First-principles data

With r2SCAN meta-GGA, we obtain for the (010) surface plane of orthorhombic LiSrAs (space group Pnma) (thickness t = 11.2 Å) an ionization energy of 3.09 eV.

With r2SCAN meta-GGA, we obtain for Bi substituting for Sc (next to 3 Ge, 10 Sc and 2 Te) in Sc10Ge3Te3 (space group P-62m) (1 in 20) a lattice constant a of 8.281 Å, a lattice constant c of 5.847 Å, a mean distance from the doped site to its 15 nearest neighbours of 3.502 Å and a change in volume per atom of 1.974 %.

Calculations on tetragonal DyMn$_{2}$Ge$_{2}$ (space group I4/mmm) with PBEsol+SOC yield a magnetic moment of 1.70 μB per atom.

Calculations on the (010) surface of MgHgZnTe3 (space group Cm) (8.9 Å film) with HSE06 hybrid DFT yield a surface energy of 0.23 J/m².

Calculations on a neutral W interstitial in MnWO4 (space group Cmcm) (36-atom cell, from the pure elements) with MS-PBEl (remark: not the ground state; doubtful: it includes the strain energy of another functional's geometry) yield a formation energy of 5.75 eV.

Calculations on the (11-20) surface of PtAu3 (space group R-3m) (8.5 Å film) with DFT (PBEsol) yield a surface energy of 1.50 J/m².

Calculations on tetragonal Zr$_{2}$Ni$_{2}$Sb (space group P4/mbm) with AM05 (remark: doubtful: it includes the strain energy of another functional's geometry) yield a formation energy of -0.58 eV per atom.

Calculations on a Sn$_{\mathrm{Nb}}$ center (next to 7 Mo and 1 Nb) in cubic Nb$_{9}$Mo$_{7}$ (space group Pm$\bar{3}$m) (1 in every 18 substituted) with r2SCAN meta-GGA yield a density of states within about 0.4 eV of the Fermi level of 0.754 states/eV per atom.

Calculations on the (100) surface plane of tetragonal BaMn$_{2}$PAs (space group I4mm) (thickness t = 3.8 Å) with HSE06 hybrid DFT yield a calculated band gap of 0.00 eV.

Calculations on cubic NaBaSrO$_{6}$I (space group F$\bar{4}$3m) with DFT-LDA yield a formation energy of -2.25 eV per atom.

Calculations on an Y$_{\mathrm{i}}^{×}$ center in tetragonal Y$_{2}$RuPt$_{3}$Ga$_{4}$ (space group P$\bar{4}$m2) (30-atom supercell, referenced to the pure elements) with PET-OMAD-S (machine-learned potential) yield a formation energy of 2.04 eV.

Calculations on the (101) surface of Ti3Nb2Ru5 (space group P4/mmm) (12.0 Å film) with vdW-DF3-opt2 yield a work function of 4.01 eV.

With DFT-LDA, we obtain for the (110) surface plane of monoclinic Sr$_{2}$Pd$_{2}$Zn$_{3}$ (space group C2/m) (thickness t = 11.4 Å) a calculated band gap of 0.00 eV.

With r2SCAN meta-GGA, we obtain for VReMoO8 (space group P3m1) a density of states within about 0.4 eV of the Fermi level of 0.224 states/eV per atom, a spin polarisation near the Fermi level of 98.32 % and a largest spin moment on one atom of 1.608 μB.

Calculations on a P$_{\mathrm{Se}}$ center (site 2 of 2) in orthorhombic Hg$_{4}$SSe$_{3}$ (space group Pmn2$_{1}$) (1 in every 12 substituted) with DFT-LDA (remark: doubtful) yield a net spin moment of the cell of 0.138 μB and a largest spin moment on one atom of 0.026 μB.

With DFT (PBEsol), we obtain for a neutral Sb interstitial in In3Al3As4Sb2 (space group Cm) (36-atom cell, from the pure elements) (remark: doubtful) a formation energy of 2.60 eV.

Calculations on the (10$\bar{1}$0) surface plane of rhombohedral MgAu$_{4}$CuAl$_{2}$ (space group R$\bar{3}$m) (thickness t = 3.9 Å) with DFT (PBEsol) yield a density of states within about 0.2 eV of the Fermi level of 0.369 states/eV per atom.

Calculations on a Te$_{\mathrm{Se}}^{×}$ center in rhombohedral CdSnSeTe (space group R3m) (28-atom supercell, referenced to the pure elements) with optB88-vdW (remark: doubtful: it includes the strain energy of another functional's geometry) yield a formation energy of 0.25 eV.

With r2SCAN meta-GGA, we obtain for MnV3Cr3Ru (space group Pmmm) (remark: doubtful: a missing or small moment may come from starting with too little spin, or none) a formation energy of -0.03 eV per atom.

Calculations on monoclinic Zr$_{2}$ScIr$_{6}$Co$_{3}$ (space group C2/m) with PET-OMat-S (machine-learned potential) yield a formation energy of -0.52 eV per atom.

Calculations on the (11$\bar{2}$0) surface plane of hexagonal MgScAu$_{2}$Si$_{2}$ (space group P$\bar{6}$m2) (thickness t = 6.3 Å) with TM yield a work function of 4.25 eV.

Calculations on a neutral F vacancy (site 3 of 3) in Mg2AgF5 (space group Cmcm) (48-atom cell) with GW (G0W0@r²SCAN) yield a calculated gap between filled and empty levels of 2.219 eV.

With DFT-LDA, we obtain for an Al$_{\mathrm{Pb}}$ center in monoclinic PbSnS$_{2}$ (space group P2$_{1}$/c) (1 in every 8 substituted) a calculated widest gap near the Fermi level of 0.667 eV and a calculated gap between filled and empty levels of 0.000 eV. Experiment gives undoped PbSnS2 (Pnma) an optical gap of 1.05 eV.

With MACE-MPA-0 (machine-learned potential), we obtain for tetragonal Cr$_{2}$Mn$_{3}$Al (space group P4/mmm) a lowest optical phonon at the zone centre (negative if imaginary) of 121.6 cm⁻¹.